Relaxed structures from a DFT study of interstitial Mg at the perfect 60° dislocation in Si (Fd-3m)

They can include metastable forms and reference structures, such as a clean host or a free molecule. Learned potentials proposed many of the starting structures, and made any amorphous part.

The defect in the dipole's cell (MgSi576, charge -2), relaxed in r2SCAN:
577
Lattice="18.2425 -18.9558 -1.0481 21.6862 18.9558 0.6063 0 0 15.3992" pbc="T T T"
Si 23.87 -0.414 -0.16
Si 26.022 0.447 -0.177
Si 17.622 -2.765 -0.06
Mg 28.991 0.804 -0.124
Si 19.85 -16.199 0.005
Si 22.125 -15.39 0.019
Si 15.472 -3.603 0.006
Si 22.108 -3.559 -0.028
Si 24.322 -2.751 -0.003
Si 15.506 -15.445 0.055
Si 15.655 -13.093 0.129
Si 22.291 -13.026 0.069
Si 17.86 -12.254 0.084
Si 24.559 -12.262 0.111
Si 17.9 -9.895 0.104
Si 24.603 -9.87 0.109
Si 20.11 -9.084 0.081
Si 13.497 -6.842 0.142
Si 20.053 -6.722 0.051
Si 26.845 -6.648 0.126
Si 15.639 -5.957 0.085
Si 22.265 -5.924 0.051
Si 29.094 -3.317 0.143
Si 11.288 -3.182 0.141
Si 13.545 -9.162 0.172
Si 26.855 -9.071 0.169
Si 29.096 -5.768 0.188
Si 11.345 -9.896 0.339
Si 31.525 -2.654 0.348
Si 10.882 -0.933 0.327
Si 32.149 -0.335 0.433
Si 9.121 -6.144 0.478
Si 38.82 -0.439 0.513
Si 34.466 0.395 0.499
Si 6.903 -6.782 0.598
Si 9.131 -3.857 0.585
Si 34.968 2.72 0.713
Si 4.967 -2.736 0.752
Si 30.839 3.811 0.907
Si 33.039 6.749 0.879
Si 5.422 -0.402 0.965
Si 7.697 0.317 1.033
Si 1.152 0.42 0.971
Si 30.822 6.105 1.006
Si 8.402 2.624 1.131
Si 28.597 9.866 1.133
Si 10.839 3.291 1.341
Si 10.844 5.745 1.296
Si 26.453 6.793 1.279
Si 13.087 9.057 1.316
Si 26.401 9.118 1.272
Si 24.287 13.073 1.342
Si 28.713 3.09 1.398
Si 17.677 5.907 1.431
Si 24.304 5.931 1.381
Si 13.094 6.633 1.359
Si 19.888 6.705 1.427
Si 19.833 9.067 1.397
Si 15.34 9.854 1.374
Si 22.043 9.876 1.37
Si 15.387 12.246 1.373
Si 22.083 12.235 1.391
Si 17.656 13.009 1.412
Si 24.434 15.426 1.414
Si 15.622 2.721 1.495
Si 22.316 2.744 1.534
Si 17.831 3.542 1.513
Si 24.467 3.579 1.47
Si 17.828 15.373 1.462
Si 20.104 16.183 1.473
Si 13.969 -0.462 1.675
Si 20.539 -0.416 1.722
Si 16.109 0.384 1.664
Si 22.718 0.402 1.735
Si 27.229 -0.327 1.831
Si 18.78 -15.399 1.94
Si 18.754 -3.57 1.882
Si 14.37 -2.813 1.925
Si 20.939 -2.763 1.873
Si 16.549 -16.25 1.96
Si 18.95 -13.041 1.998
Si 21.184 -12.232 1.994
Si 21.231 -9.866 2.005
Si 16.805 -9.101 2.035
Si 23.466 -9.076 2.024
Si 16.74 -6.748 2.011
Si 23.425 -6.698 1.989
Si 18.924 -5.929 1.968
Si 25.66 -5.884 2.031
Si 12.356 -3.91 2.045
Si 25.547 -3.5 1.959
Si 27.8 -2.641 2.02
Si 14.601 -12.27 2.066
Si 14.622 -9.933 2.093
Si 27.98 -9.919 2.113
Si 30.232 -6.622 2.141
Si 12.433 -6.193 2.12
Si 32.517 -5.885 2.244
Si 10.241 -9.166 2.301
Si 32.644 -3.499 2.284
Si 34.983 -2.77 2.343
Si 10.226 -6.865 2.363
Si 35.501 -0.442 2.417
Si 37.771 0.374 2.44
Si 31.292 0.661 2.383
Si 5.854 -5.957 2.546
Si 8.11 -2.948 2.546
Si 29.007 1.025 2.528
Si 5.919 -3.627 2.644
Si 34.017 3.604 2.673
Si 10.835 -0.9 2.773
Si 31.823 2.922 2.773
Si 34.082 5.935 2.775
Si 2.191 -0.393 2.896
Si 4.47 0.419 2.935
Si 8.557 -0.664 2.953
Si 4.967 2.751 2.991
Si 29.714 6.826 2.972
Si 29.701 9.13 3.029
Si 7.306 3.474 3.058
Si 7.43 5.863 3.092
Si 27.521 6.113 3.23
Si 9.714 6.603 3.198
Si 11.965 9.902 3.223
Si 25.313 9.923 3.203
Si 25.335 12.256 3.245
Si 12.146 2.623 3.321
Si 27.623 3.806 3.337
Si 14.284 5.873 3.305
Si 16.518 6.685 3.343
Si 23.197 6.726 3.308
Si 16.478 9.064 3.308
Si 23.136 9.08 3.286
Si 18.715 9.852 3.322
Si 18.763 12.218 3.334
Si 20.998 13.026 3.327
Si 25.573 2.787 3.402
Si 14.393 3.49 3.383
Si 21.18 3.554 3.441
Si 21.012 5.913 3.355
Si 21.174 15.384 3.387
Si 23.409 16.231 3.366
Si 12.68 0.302 3.5
Si 18.995 2.745 3.459
Si 17.221 -0.426 3.63
Si 19.386 0.398 3.623
Si 23.875 -0.393 3.707
Si 26.038 0.456 3.693
Si 22.108 -3.556 3.82
Si 17.631 -2.769 3.797
Si 24.32 -2.737 3.85
Si 19.847 -16.198 3.855
Si 15.513 -15.442 3.904
Si 22.119 -15.383 3.867
Si 22.29 -13.021 3.918
Si 17.864 -12.254 3.934
Si 20.11 -9.084 3.929
Si 20.053 -6.72 3.898
Si 15.64 -5.961 3.941
Si 22.265 -5.922 3.9
Si 15.484 -3.606 3.851
Si 11.211 -3.001 3.854
Si 15.658 -13.087 3.971
Si 24.558 -12.257 3.958
Si 17.901 -9.894 3.953
Si 24.604 -9.867 3.958
Si 26.857 -9.07 4.019
Si 13.511 -6.879 4.047
Si 26.849 -6.646 3.978
Si 29.1 -5.762 4.04
Si 29.105 -3.312 4.003
Si 13.549 -9.191 4.051
Si 11.342 -9.914 4.193
Si 31.54 -2.645 4.206
Si 9.13 -6.095 4.316
Si 32.2 -0.331 4.284
Si 6.914 -6.751 4.441
Si 9.123 -3.795 4.41
Si 38.808 -0.44 4.358
Si 34.5 0.388 4.361
Si 4.993 -2.737 4.617
Si 34.978 2.721 4.568
Si 33.024 6.731 4.731
Si 1.127 0.425 4.81
Si 30.819 3.772 4.751
Si 5.526 -0.414 4.855
Si 30.805 6.072 4.854
Si 7.869 0.296 4.971
Si 8.435 2.63 4.992
Si 28.599 9.895 4.978
Si 26.415 6.888 5.134
Si 26.386 9.192 5.126
Si 28.724 2.945 5.221
Si 10.855 3.299 5.199
Si 10.851 5.749 5.151
Si 24.299 5.942 5.231
Si 13.098 6.634 5.212
Si 13.089 9.058 5.168
Si 19.833 9.066 5.247
Si 15.341 9.855 5.225
Si 22.044 9.877 5.219
Si 15.388 12.245 5.226
Si 22.085 12.237 5.241
Si 24.293 13.069 5.195
Si 15.609 2.722 5.341
Si 24.458 3.584 5.316
Si 17.673 5.904 5.281
Si 19.886 6.702 5.276
Si 17.656 13.008 5.261
Si 17.828 15.37 5.312
Si 24.451 15.424 5.272
Si 20.1 16.181 5.32
Si 22.306 2.755 5.38
Si 17.824 3.537 5.362
Si 13.835 -0.506 5.495
Si 16.002 0.373 5.496
Si 20.533 -0.416 5.57
Si 22.69 0.412 5.573
Si 18.759 -3.573 5.736
Si 20.941 -2.761 5.724
Si 27.247 -0.324 5.669
Si 16.551 -16.245 5.814
Si 18.783 -15.401 5.794
Si 21.185 -12.234 5.847
Si 23.422 -6.701 5.839
Si 18.931 -5.931 5.819
Si 12.284 -3.742 5.808
Si 25.545 -3.505 5.805
Si 14.371 -2.815 5.763
Si 18.95 -13.042 5.85
Si 14.612 -12.286 5.919
Si 21.229 -9.868 5.856
Si 16.809 -9.1 5.885
Si 23.465 -9.079 5.874
Si 16.748 -6.746 5.862
Si 12.384 -6.067 5.936
Si 25.656 -5.887 5.88
Si 27.792 -2.638 5.868
Si 14.638 -9.959 5.952
Si 27.981 -9.915 5.964
Si 30.234 -6.616 5.993
Si 10.243 -9.149 6.141
Si 32.52 -5.881 6.098
Si 32.652 -3.495 6.14
Si 10.217 -6.844 6.202
Si 34.992 -2.77 6.197
Si 31.391 0.647 6.242
Si 35.526 -0.445 6.279
Si 37.791 0.375 6.299
Si 5.87 -5.946 6.402
Si 8.171 -2.945 6.42
Si 29.1 0.877 6.376
Si 5.963 -3.614 6.509
Si 34.026 3.609 6.528
Si 31.832 2.932 6.621
Si 34.089 5.938 6.623
Si 2.168 -0.394 6.72
Si 4.427 0.43 6.741
Si 4.965 2.755 6.832
Si 29.715 6.847 6.805
Si 8.759 -0.72 6.913
Si 7.304 3.489 6.898
Si 7.429 5.873 6.938
Si 29.702 9.149 6.869
Si 27.51 6.167 7.034
Si 9.714 6.61 7.047
Si 27.603 3.881 7.053
Si 23.137 9.088 7.138
Si 11.966 9.907 7.074
Si 25.311 9.942 7.075
Si 25.344 12.273 7.109
Si 12.15 2.592 7.181
Si 25.581 2.798 7.238
Si 14.392 3.48 7.238
Si 14.283 5.866 7.159
Si 21.011 5.916 7.208
Si 16.517 6.681 7.195
Si 23.195 6.733 7.157
Si 16.477 9.061 7.159
Si 18.715 9.849 7.173
Si 18.762 12.215 7.184
Si 20.996 13.022 7.177
Si 21.167 15.38 7.233
Si 23.398 16.226 7.209
Si 18.992 2.746 7.308
Si 21.176 3.557 7.291
Si 17.204 -0.423 7.448
Si 12.748 0.276 7.427
Si 23.828 -0.397 7.524
Si 19.375 0.397 7.457
Si 25.971 0.446 7.507
Si 17.621 -2.764 7.64
Si 19.854 -16.2 7.708
Si 22.127 -15.39 7.72
Si 15.472 -3.601 7.706
Si 22.109 -3.557 7.67
Si 24.318 -2.734 7.693
Si 15.515 -15.443 7.761
Si 15.659 -13.091 7.829
Si 22.293 -13.026 7.77
Si 17.863 -12.253 7.785
Si 24.56 -12.261 7.811
Si 17.901 -9.893 7.804
Si 24.605 -9.868 7.809
Si 20.111 -9.083 7.78
Si 13.499 -6.838 7.842
Si 20.053 -6.721 7.75
Si 26.85 -6.643 7.827
Si 15.64 -5.954 7.785
Si 22.265 -5.921 7.751
Si 11.289 -3.179 7.841
Si 13.548 -9.157 7.87
Si 26.857 -9.068 7.87
Si 29.099 -5.752 7.892
Si 29.105 -3.297 7.85
Si 11.348 -9.887 8.036
Si 10.883 -0.93 8.028
Si 31.547 -2.627 8.056
Si 9.121 -6.139 8.177
Si 38.835 -0.441 8.216
Si 32.241 -0.317 8.178
Si 34.527 0.385 8.222
Si 6.903 -6.775 8.297
Si 9.131 -3.853 8.285
Si 34.982 2.719 8.421
Si 4.967 -2.737 8.453
Si 30.821 3.838 8.581
Si 33.041 6.761 8.572
Si 5.419 -0.402 8.665
Si 7.695 0.317 8.733
Si 1.162 0.418 8.672
Si 30.823 6.125 8.689
Si 29.066 0.906 8.827
Si 8.402 2.623 8.831
Si 28.595 9.875 8.829
Si 28.657 3.162 8.965
Si 10.839 3.291 9.041
Si 10.845 5.745 8.996
Si 26.428 6.847 8.991
Si 13.088 9.058 9.018
Si 26.389 9.158 8.984
Si 24.457 3.589 9.149
Si 17.678 5.908 9.133
Si 24.295 5.942 9.079
Si 13.094 6.633 9.06
Si 19.89 6.705 9.13
Si 19.834 9.068 9.1
Si 15.342 9.854 9.076
Si 22.044 9.877 9.072
Si 15.389 12.245 9.078
Si 22.083 12.236 9.093
Si 17.659 13.006 9.114
Si 24.288 13.072 9.053
Si 24.434 15.425 9.119
Si 15.623 2.722 9.196
Si 22.308 2.752 9.227
Si 17.832 3.543 9.215
Si 17.834 15.369 9.165
Si 20.109 16.182 9.174
Si 13.969 -0.46 9.378
Si 20.523 -0.415 9.422
Si 16.109 0.385 9.369
Si 22.693 0.408 9.423
Si 27.2 -0.279 9.466
Si 18.785 -15.397 9.643
Si 18.754 -3.57 9.581
Si 14.37 -2.811 9.626
Si 20.938 -2.76 9.571
Si 16.556 -16.248 9.666
Si 18.952 -13.039 9.699
Si 21.186 -12.23 9.695
Si 21.232 -9.864 9.705
Si 16.803 -9.103 9.734
Si 23.468 -9.072 9.723
Si 16.739 -6.749 9.71
Si 23.428 -6.693 9.687
Si 18.923 -5.93 9.667
Si 25.662 -5.875 9.728
Si 12.356 -3.908 9.745
Si 25.554 -3.488 9.65
Si 27.795 -2.595 9.713
Si 14.595 -12.274 9.762
Si 14.62 -9.935 9.791
Si 27.981 -9.918 9.813
Si 30.231 -6.616 9.842
Si 12.434 -6.191 9.819
Si 32.517 -5.882 9.948
Si 10.242 -9.161 9.998
Si 32.645 -3.496 9.986
Si 34.989 -2.771 10.045
Si 31.158 0.693 10.021
Si 10.227 -6.861 10.062
Si 35.546 -0.451 10.128
Si 37.799 0.372 10.148
Si 5.854 -5.959 10.249
Si 8.109 -2.949 10.247
Si 5.918 -3.629 10.346
Si 31.775 2.928 10.45
Si 33.985 3.593 10.363
Si 10.834 -0.9 10.474
Si 34.075 5.928 10.465
Si 2.193 -0.394 10.602
Si 4.471 0.419 10.637
Si 8.555 -0.665 10.654
Si 4.968 2.751 10.693
Si 29.726 6.84 10.658
Si 29.701 9.14 10.724
Si 7.306 3.475 10.759
Si 7.431 5.864 10.793
Si 27.624 3.806 10.947
Si 27.539 6.108 10.892
Si 9.714 6.604 10.898
Si 11.964 9.906 10.923
Si 25.315 9.92 10.929
Si 12.146 2.622 11.021
Si 14.285 5.872 11.006
Si 16.519 6.684 11.045
Si 23.198 6.727 11.012
Si 16.479 9.062 11.01
Si 23.137 9.081 10.99
Si 18.715 9.851 11.025
Si 18.764 12.216 11.037
Si 25.336 12.254 10.961
Si 20.999 13.024 11.03
Si 25.562 2.818 11.089
Si 14.393 3.489 11.084
Si 21.185 3.554 11.143
Si 21.014 5.912 11.061
Si 21.175 15.383 11.091
Si 23.41 16.231 11.071
Si 12.679 0.301 11.202
Si 19 2.745 11.161
Si 17.225 -0.425 11.336
Si 19.392 0.399 11.331
Si 23.885 -0.388 11.368
Si 26.032 0.497 11.357
Si 22.111 -3.552 11.517
Si 17.633 -2.768 11.497
Si 24.324 -2.732 11.54
Si 19.85 -16.196 11.557
Si 15.501 -15.44 11.599
Si 22.121 -15.382 11.568
Si 22.291 -13.02 11.618
Si 17.861 -12.253 11.632
Si 20.111 -9.082 11.628
Si 20.054 -6.718 11.596
Si 15.641 -5.959 11.64
Si 22.267 -5.919 11.598
Si 15.486 -3.604 11.551
Si 11.21 -3.002 11.555
Si 15.654 -13.086 11.668
Si 24.558 -12.256 11.658
Si 17.9 -9.893 11.652
Si 24.604 -9.866 11.656
Si 13.553 -9.187 11.749
Si 26.857 -9.068 11.717
Si 13.513 -6.876 11.746
Si 26.849 -6.644 11.673
Si 29.094 -5.749 11.738
Si 29.093 -3.292 11.693
Si 11.346 -9.907 11.889
Si 31.519 -2.635 11.897
Si 32.158 -0.311 11.922
Si 9.13 -6.099 12.017
Si 34.483 0.39 12.028
Si 6.914 -6.757 12.142
Si 9.122 -3.798 12.111
Si 38.816 -0.442 12.07
Si 4.993 -2.738 12.319
Si 34.962 2.72 12.255
Si 30.812 3.812 12.431
Si 33.036 6.74 12.424
Si 1.131 0.427 12.517
Si 30.817 6.102 12.546
Si 5.526 -0.415 12.558
Si 29.221 0.681 12.582
Si 7.869 0.295 12.672
Si 8.435 2.63 12.692
Si 28.603 9.887 12.681
Si 28.714 2.962 12.801
Si 26.454 6.817 12.845
Si 26.405 9.14 12.836
Si 10.855 3.298 12.899
Si 10.85 5.748 12.851
Si 24.306 5.942 12.935
Si 13.097 6.634 12.911
Si 13.088 9.057 12.866
Si 19.833 9.064 12.95
Si 15.341 9.853 12.925
Si 22.044 9.874 12.923
Si 15.388 12.242 12.925
Si 22.086 12.235 12.944
Si 24.293 13.07 12.904
Si 15.611 2.72 13.042
Si 24.464 3.589 13.017
Si 17.674 5.902 12.983
Si 19.887 6.7 12.98
Si 17.655 13.006 12.963
Si 17.826 15.368 13.014
Si 24.452 15.425 12.977
Si 20.098 16.18 13.023
Si 22.316 2.75 13.085
Si 17.828 3.535 13.064
Si 13.836 -0.507 13.197
Si 16.003 0.371 13.198
Si 20.563 -0.414 13.272
Si 27.23 -0.299 13.322
Si 22.733 0.409 13.27
Si 18.761 -3.573 13.435
Si 20.945 -2.762 13.423
Si 16.543 -16.245 13.508
Si 18.778 -15.4 13.491
Si 18.948 -13.041 13.549
Si 21.183 -12.233 13.546
Si 23.423 -6.699 13.537
Si 18.932 -5.931 13.518
Si 12.282 -3.745 13.508
Si 25.543 -3.503 13.501
Si 14.37 -2.817 13.463
Si 14.606 -12.291 13.618
Si 21.229 -9.867 13.555
Si 16.807 -9.102 13.585
Si 23.466 -9.078 13.573
Si 16.748 -6.747 13.561
Si 12.383 -6.072 13.636
Si 25.657 -5.886 13.576
Si 27.782 -2.624 13.567
Si 14.635 -9.962 13.651
Si 27.98 -9.915 13.662
Si 30.231 -6.617 13.685
Si 10.242 -9.159 13.842
Si 32.516 -5.88 13.791
Si 32.641 -3.492 13.825
Si 10.215 -6.853 13.902
Si 34.981 -2.766 13.894
Si 31.304 0.677 13.876
Si 35.492 -0.437 13.966
Si 37.77 0.376 13.998
Si 5.871 -5.951 14.103
Si 8.171 -2.947 14.12
Si 5.963 -3.619 14.209
Si 34.003 3.6 14.218
Si 31.795 2.939 14.305
Si 34.08 5.931 14.321
Si 2.169 -0.391 14.424
Si 4.428 0.431 14.443
Si 4.966 2.756 14.533
Si 29.73 6.83 14.512
Si 8.759 -0.722 14.612
Si 7.305 3.489 14.598
Si 7.429 5.874 14.637
Si 29.7 9.135 14.574
Si 27.564 6.04 14.742
Si 9.713 6.61 14.746
Si 27.666 3.711 14.786
Si 23.14 9.083 14.839
Si 11.964 9.906 14.771
Si 25.322 9.919 14.772
Si 25.35 12.256 14.807
Si 12.15 2.591 14.88
Si 14.391 3.479 14.937
Si 14.282 5.864 14.858
Si 21.016 5.912 14.908
Si 16.515 6.68 14.894
Si 23.2 6.728 14.861
Si 16.476 9.058 14.858
Si 18.712 9.848 14.873
Si 18.761 12.214 14.884
Si 20.994 13.022 14.877
Si 21.166 15.38 14.934
Si 23.395 16.232 14.909
Si 18.998 2.744 15.009
Si 25.573 2.785 14.95
Si 21.184 3.552 14.995
Si 17.214 -0.423 15.146
Si 12.746 0.275 15.126
Si 19.39 0.396 15.155
